According to CCSD(T)//ωB97X-D3(BJ), the gas-phase ion-pair formation e⁻ + ScCl3(NCMe) → ScCl2(NCMe)⁺ + Cl⁻ + e⁻ (NCMe: acetonitrile) (remark: not checked against measurements) has a thermochemical threshold energy at 0 K of 7.62 eV.
At the HSE06 ΔSCF on r2SCAN geometries level, Cl on Te's site in zinc-blende CdTe (space group F-43m) (charge +1, atom: Cd with 3 Te at 2.80 Å and 1 Cl at 2.95 Å, 3.0 Å from the defect) (remark: such values missed their lab check, which had only other elements) shows a core-level Cd 3d binding-energy shift (relative to the perfect crystal) of 0.61 eV.
According to r²SCAN, P on Si's site near Si on Ni's site in Ni2Si (space group Pnma) (replacing one 4c Ni atom whose nearest neighbor is Si at 2.32 Å) has a relaxation volume (192-site supercell) of 3.8 Å³, a distance from the defect atom to the nearest Ni atom of 2.15 Å and a Bader charge of the P defect atom of -0.33 e.
According to RPBE//r2SCAN+rVV10, the etch step *ZnF + *O + HF(g) + HF(g) → *ZnF-F + *O-H + HF(g), where F is shared with Zn and Zn (HF splitting its H-F bond over ZnF and O, with a second HF as the proton's relay) on wurtzite-phase ZnO(10-10) after fluorination, at 11.9 F per nm² (site Zn initially bonded to O (1.88 Å), O (1.93 Å), O (1.99 Å) and F (2.05 Å), 1.34 nm² cell) (remark: not checked against measurements; a barrierless path may exist; a higher saddle may lie on the way; the saddle covers only a later part of the step; the saddle covers only part of the step; the saddle may be that of another motion; the surface is metastable, as it has a lower form) has a reverse barrier (from the adsorbed products) of -0.15 eV.
At the r2SCAN on HSE06 geometries level, the Sn_Ga-V_Ga associate in alpha-GaN (charge 0, spin 1, about Cs symmetry, nucleus: N with 2 Ga at 1.88 Å and 1 Sn at 1.98 Å, 3.39 Å from the atom with the most spin) (remark: in a test radical the isotropic part was over 25% off the all-electron value) shows an isotropic ¹⁴N hyperfine coupling a of 3.36 MHz and an axial ¹⁴N hyperfine coupling b (A∥ = a + 2b) of 1.08 MHz.
According to ωB97X-D3(BJ), the reactant complex of the gas-phase protolysis Rh(hfac)(CO)2 + (CH3)3CNH2 → Rh((CH3)3CNH)(CO)2 + Hhfac (singlet; Hhfac: hexafluoroacetylacetone (enol), hfac: hexafluoroacetylacetonate) has a H-O distance (bond that the reaction forms) of 2.04 Å and a H-O Mayer bond order (bond that the reaction forms) of 0.06.
According to r2SCAN on r2SCAN+rVV10 geometries, an O atom (in C4FeO4; bonded to C, and to Hf of the surface; one of 2 alike) of the adsorbed product of the step Fe(CO)5 → Fe(CO)4* + CO on hydroxylated monoclinic HfO2 (-111) facet with 2.3 terminal OH and 2.3 μ-OH groups per nm² (adsorption density 0.76 nm⁻²) (remark: the product may have lower forms) has a Bader charge of O (ground state) of -1.22 e.
At the r2SCAN+rVV10 level, the etch step (*N)2(*NH)Sn(NH2) + HCl(g) → (*N)2(*NH)SnCl + NH3(g) (HCl replacing NH2; Sn in place of the reacting Si atom) on (0001) surface of β-Si3N4 terminated by NH2 (6.0 nm⁻²) and NH (6.0 nm⁻²) (computational cell spanning 1.50 nm² in the surface plane) shows a zero-point correction to the reaction energy (from the separated reactants to the separated products) of 0.08 eV.
According to r2SCAN+rVV10, an anatase TiO2/HfO2 (001) superlattice (sublayers of 2 and 1 cation planes, respectively, stress-free C2/c structure) (remark: not checked against measurements) has a share of O in the valence band edge of 0.97, a share of Ti in the conduction band edge of 0.93 and a share of O in the conduction band edge of 0.06.
According to r²SCAN, a Ga atom (bonded to 5 O at 1.86 to 2.04 Å) in gallium zinc oxide (amorphous, 2 Ga per 1 Zn) (melt-quench model no. 7, without defects) (remark: such values missed their lab check; a learned potential made the glass) has a quadrupole coupling C_Q of ⁷¹Ga of -19.0 MHz and a field-gradient asymmetry η of 0.64.
At the HSE level, the S_N-Ti_Al associate in w-AlN (charge +1, spin 1/2, about Cs symmetry, nucleus: N with 3 Al at 1.86 to 1.88 Å and 1 Ti at 1.99 Å, 1.99 Å from the atom with the most spin, mean of 2 alike) shows a net p spin on the atom (in its PAW sphere) of 0.005 electrons.
At the r2SCAN+rVV10 level, wurtzite-structure GaN containing 8.33 at.% lithium and 8.33 at.% phosphorus relative to total cations (σ = 0, Ga40Li4P4N48 SQS (one configuration), lowest path found for P reversal of 48 f.u., no constraint on the path) (remark: not checked against measurements) shows a switching barrier of 77.6 meV per formula unit.
At the binary-encounter-Bethe (BEB) theory on G0W0 levels//ωB97X-D3(BJ) level, gaseous GeMe3(OiPr) (name: isopropoxytrimethylgermane) (remark: not checked against measurements) shows a total electron-impact ionization cross section at 10 eV of 0.0522 Å², a total electron-impact ionization cross section at 12 eV of 0.647 Å², a total electron-impact ionization cross section at 15 eV of 2.76 Å², a total electron-impact ionization cross section at 20 eV of 8.32 Å², a total electron-impact ionization cross section at 30 eV of 16.2 Å² and a total electron-impact ionization cross section at 50 eV of 22.6 Å².
At the harmonic transition-state theory on r2SCAN+rVV10//rev-vdW-DF2 level, Si3H8* → SiH3SiH2SiH2* + H* on Si-terminated Mo3Si(110) with 8.9 Si/nm² preadsorbed (1.35 nm² of surface per periodic cell) (remark: the same calculation in rev-vdW-DF2 missed its lab check on clean surfaces' barriers) shows a log10 of the forward rate constant in s⁻¹ (200 °C) of 7.6, a log10 of the forward rate constant in s⁻¹ (300 °C) of 8.1, a log10 of the forward rate constant in s⁻¹ (400 °C) of 8.6, a log10 of the backward rate constant in s⁻¹ (300 °C, per site at unit coverages) of 0.3 and a log10 of the reaction probability per collision from the gas (300 °C) of -3.7.
According to RPBE//rev-vdW-DF2, the reaction CH3NC(CH3)NCH* → CH3CNCH* + CH3N* on Co/Si-terminated CoSi2(110) (remark: not checked against measurements) has a reaction energy (each species adsorbed separately) of -0.31 eV.
According to transition-state theory on r2SCAN+rVV10 with RPBE's prefactor, a single Zn adatom at an A step (with a square microfacet) of Co(0001) (remark: this method missed its lab check on barriers) has a rate per path of hopping along the step's foot (25 °C) of 7.2e+09 s⁻¹, a rate per path of hopping along the step's foot (100 °C) of 2.4e+10 s⁻¹ and a rate per path of hopping along the step's foot (250 °C) of 9.6e+10 s⁻¹.
At the HSE06 on r2SCAN geometries level, an O atom (bonded to 1 In and 2 Ga; 3.53 Å from the defect) at an O vacancy holding one H (charge +1; as H on metal; the missing O was bonded to 1 In and 2 Ga; nearest metals Ga at 1.8 Å, Ga at 1.9 Å, In at 2.1 Å, Ga at 3.0 Å and Ga at 3.3 Å) in indium gallium oxide (amorphous, 1 In per 2 Ga) (remark: such values missed their lab check; a learned potential made the glass) shows a quadrupole coupling C_Q of ¹⁷O of 5.57 MHz.
According to harmonic transition-state theory on optB88-vdW//rev-vdW-DF2, the reaction SiH2I2* → SiH2I* + I* on Ru/Si-terminated CsCl-type RuSi(110) with 6.2 CO per nm² preadsorbed (0.97 nm² of surface per periodic cell) (remark: the same calculation in rev-vdW-DF2 missed its lab check on clean surfaces' barriers; the saddle has no imaginary mode on a rigid slab) has a log10 of the backward rate constant in s⁻¹ (300 °C, per site at unit coverages) of -6.9 and a log10 of the reaction probability per collision from the gas (300 °C, if the layer doesn't block it) of -7.5.
According to r2SCAN+rVV10, an Al atom (bonded to 3 C, and to O of the surface) of intact adsorbed Al2Me6 on hydroxylated (0001) surface of α-Al2O3 with a bridging OH density of 15.3 nm⁻² (adsorption density 0.73 nm⁻²) (remark: partly dissociated, with a bond stretched by over 18%) has a shortest bond length Al-C of 1.98 Å, a longest bond length Al-C of 2.03 Å, a bond length Al-O (to the surface) of 1.90 Å and a height above the adsorbate-free surface's top heavy atom of 2.1 Å.
At the r2SCAN+rVV10 on rev-vdW-DF2 geometries level, an ordered monolayer of the phosphonic acid C6H7O3P (R-PO(OH)2 → RPO3H* + H*, R = phenyl, H* on a surface anion) on bare (110) surface of RuO2 (2-molecule cell, 3.4 molecules/nm²) (remark: not checked against measurements; r2SCAN+rVV10's magnetism here may be an artefact; without spin, though the layer may be magnetic) shows a reaction energy per molecule (from the uncoated surface and the gas, negative if favourable) of -3.59 eV.
At the G0W0@ωB97X-D3(BJ)//ωB97X-D3(BJ) level, gaseous InI3 (name: indium triiodide) (remark: not checked against measurements) shows a binding energy of occupied level 8 (counted from the highest, with levels of like energy grouped) of 21.5 eV and a binding energy of occupied level 9 (counted from the highest, with levels of like energy grouped) of 26.0 eV.
According to r²SCAN, the 14 O atoms (those within 4 Å of the defect) at an O vacancy (charge +2; the missing O was bonded to 3 Ga; nearest metals Ga at 2.4 Å, Ga at 2.7 Å, Ga at 2.9 Å, Ga at 3.3 Å and Ga at 3.5 Å) in amorphous In-Ga-Zn-O (In:Ga:Zn = 1:4:1) (remark: not checked against measurements; a learned potential made the glass; without the cell's charged background, about 0.2 eV higher per unit of positive charge) has a mean initial-state O 1s binding-energy shift (relative to the same atoms without the defect) of 0.08 eV.
At the GGA-PBEsol level, perovskite BaTiO3 with 1 In substituting for Ti and 1 H interstitial per 8 formula units (most favorable arrangement found, cell and ions relaxed, space group P1, referred to pseudo-cubic axes a ≤ b ≤ c) (remark: not checked against measurements; the cell is polar, so this may be a frozen ferroelectric's response; includes local shifts around the defects) shows an ionic polarization from formal charges of 17.8 μC/cm².
According to binary-encounter-Bethe (BEB) theory on G0W0 levels//ωB97X-D3(BJ), gaseous PdCl2(tmeda) (name: dichloro(tetramethylethylenediamine)palladium) (remark: not checked against measurements) has a peak total electron-impact ionization cross section of 36.8 Å² and an electron energy at the peak of the ionization cross section of 73 eV.
At the r2SCAN+rVV10 level, the etch step O3(g) → 3 O (each on 3 Ti) (O3 breaking its O-O bond) on adsorbate-free TiN(111) ending in a top layer of Ti (simulation cell with a 0.93 nm² cross-section parallel to the surface) (remark: its electronic state is in doubt; r2SCAN+rVV10's magnetism here may be an artefact) shows a zero-point correction to the reaction energy (from the separated reactants to the product) of 0.06 eV.
At the GGA-PBEsol level, polar orthorhombic (Pca21) ZrO2 with Ge on 6.25% of the cation sites and Sn on 6.25% of the cation sites (stress-free, one quasi-random Zr28Ge2Sn2O64 cell, single domain, axis 1 the long one and 3 along the polarization as counted from fluorite) (remark: not checked against measurements; uncertain, as one strain is very soft) shows a piezoelectric constant d33 of -3.5 pm/V, a piezoelectric constant d31 of -10.9 pm/V, a piezoelectric constant d32 of -3.1 pm/V, a piezoelectric constant d15 of -10.5 pm/V and a piezoelectric constant d24 of 11.8 pm/V.
At the r2SCAN+rVV10 + harmonic transition-state theory on rescaled r2SCAN geometries and vibrations level, interstitial P diffusion in W (space group Pm-3n, No. 223) (P2 atmosphere at 1 bar, treated as a dilute solid solution with no compound precipitation) (remark: not checked against measurements) shows a log10 of the permeability in atoms/(m s) (100 °C) of -27.9, a log10 of the permeability in atoms/(m s) (400 °C) of -7.6 and a log10 of the permeability in atoms/(m s) (800 °C) of 1.8.
At the r²SCAN level, an O atom (bonded to 2 In and 2 Zn; 1.67 Å from the defect) at interstitial H (charge +1; as a hydroxyl; nearest metals Zn at 2.4 Å, Zn at 2.4 Å, Zn at 2.4 Å, Zn at 2.6 Å and In at 2.7 Å) in amorphous In-Ga-Zn-O (In:Ga:Zn = 1:1:4) (remark: such values missed their lab check; a learned potential made the glass; includes a lasting rearrangement of the glass) shows a quadrupole coupling C_Q of ¹⁷O of -1.79 MHz and a field-gradient asymmetry η of 0.23.
According to r2SCAN+rVV10, a free-standing (101) film of 6 cation layers cut from tetragonal (P42/nmc) HfO2 (indexed on a 3.6 × 3.6 × 5.2 Å cell, bare, doped with 1 Y for Hf and 1 interstitial H per 45 Å² cell, dopants in the outermost cation layer) (remark: not checked against measurements; the doped film is only metastable) has a mean change on doping in the bond vectors of cation layer 1 (counted from the face near the dopants) of 0.23 Å, a mean change on doping in the bond vectors of cation layer 2 (counted from the face near the dopants) of 0.12 Å, a mean change on doping in the bond vectors of cation layer 3 (counted from the face near the dopants) of 0.05 Å, a mean change on doping in the bond vectors of cation layer 4 (counted from the face near the dopants) of 0.02 Å, a mean change on doping in the bond vectors of cation layer 5 (counted from the face near the dopants) of 0.01 Å and a mean change on doping in the bond vectors of cation layer 6 (counted from the face near the dopants) of 0.01 Å.
At the r2SCAN+rVV10 level, monolayer MoTe2 with an adsorbed In_5 cluster (unreacted with the surface) (remark: this method missed its lab check) shows an energy of the heaped or upright form less the flat-lying form of 0.12 eV.
According to r2SCAN molecular dynamics, one impact of a neutral 25 eV Ar atom on Cl/Si(111) with one Cl atop every surface Si atom (straight down the normal, aimed 1.72 Å off the Cl atom sitting 2.1 Å above the top and 1.72 Å off the Si atom at the top, slab at 0 K, depth measured downward from the host's highest atom, negative above) (remark: one trajectory, not a mean) has a gain in potential energy (at 210.6 fs) of 11.55 eV, a gain in potential energy (at 252.2 fs) of 10.56 eV and a gain in potential energy (at 672.5 fs) of 4.78 eV.
According to r²SCAN, an O atom (of a hydroxyl; neighbours Ga at 1.96 Å (which has 5 O), Ga at 2.22 Å (5 O), In at 2.29 Å (4 O); H at 0.972 Å; 0.97 Å from the defect) at interstitial H (charge -1; as a hydroxyl; nearest metals Ga at 2.5 Å, Ga at 2.5 Å, Ga at 2.8 Å, In at 2.8 Å and In at 3.0 Å) in amorphous In-Ga-Zn oxide (In:Ga:Zn = 1:2:1) (remark: not checked against measurements; a learned potential made the glass; it may ionize in a larger cell; metals trap two of the electrons, and in HSE06 such forms are almost never as stable as charge +1; includes a lasting rearrangement of the glass; without the cell's charged background, about 0.2 eV higher per unit of positive charge; with the core hole its sign may differ) has an initial-state O 1s binding-energy shift (relative to its element's mean in the defect-free film) of 1.11 eV and an initial-state O 1s binding-energy shift (relative to the same atom without the defect) of 1.35 eV.